Simulation summary

- monoclinic Sr3Ag8Sn (Cm, #8), neutral Ar at an interstitial site (Ar_i), 36-atom cell: r2SCAN+SOC electronic density of states near the Fermi level (within about 0.4 eV) 0.382 states/eV per atom
- cubic Nb2MoCo(110) surface (Fm-3m, #225), 6.6 Å film: HISS net magnetization 0.34 μ_B/atom
- monoclinic CrMnSe4 (P2/m, #10), ultrathin sheet, 2 layers: optB86b-vdW work function φ 5.63 eV
- tetragonal Rh5InAl4 (P4/mmm, #123), Tl-on-Al substitution (TlAl) (site 1 of 2), 1 in 16: r2SCAN+SOC electronic density of states near the Fermi level (within about 0.4 eV) 0.262 states/eV per atom
- tetragonal RhPdGa (I4mm, #107): WC electronic density of states near the Fermi level (within about 0.4 eV) 0.682 states/eV per atom
- Zr8Sn (I4/mmm), (110) surface, 20.4 Å film: HISS electronic density of states near the Fermi level (within about 0.2 eV) 1.108 states/eV per atom
- LiLuSTe (P3m1), (11-20) surface, 12.2 Å film: DFT (LDA) CBM depth below vacuum 3.47 eV
- cubic NbV2Al (Fm-3m, #225), Ti-on-Nb substitution (Ti_Nb), 1 in 8: DFT (PBEsol) cell parameter a 6.183 Å, average of the 8 shortest interatomic distances from the doping site 2.683 Å, ΔV_atom/V_atom -0.146 %